DFT results

Ni2In3 (P-3m1) by r2SCAN meta-GGA => plasma energy (a) 5.5 eV, plasma energy (c) 4.3 eV